Simulation summary

Task: estimate the r2SCAN result for orthorhombic S3 Sc2 (Fddd).
Answer: optical transition energy (median) 4.836 eV

Task: estimate the PBEsol result for Cu2SiSe3 (Cc) (+3% biaxial strain in the (100) plane).
Answer: optical transition energy (median) 2.557 eV, E_strain 15.50 meV atom⁻¹ and avg. in-plane stress (+ = tension) 3.976 GPa

Task: estimate the PBEsol result for perovskite SrBiO₃ ((010)-plane biaxial strain: +3%).
Answer: optical transition energy (median) 2.729 eV, E_strain 14.59 meV atom⁻¹ and avg. in-plane stress (+ = tension) 5.059 GPa

Q: What does r2SCAN give for monoclinic Br3 Cl2 Ge1 I1 Rb2 (Cm) (Cm ordered phase, 60% dissimilar pairs)?
A: The optical transition energy (median) is 7.599 eV.

Q: What does G0W0+BSE give for cinnabar-type HgSe?
A: The optical transition energy (median) is 3.992 eV.

Q: What does WC give for rhombohedral AgBiSe2 (R-3m) (at 6 GPa)?
A: The optical transition energy (median) is 2.197 eV.

Task: estimate the r2SCAN0 result for triclinic O6 Sb1 Sr1 V1 (P1).
Answer: optical transition energy (median) 9.180 eV

Task: estimate the PBEsol result for monoclinic Hg1 Mg2 S4 Zn1 (Cm) ((010)-plane biaxial strain: +3%).
Answer: optical transition energy (median) 5.602 eV, E_strain 12.18 meV atom⁻¹ and avg. in-plane stress (+ = tension) 3.024 GPa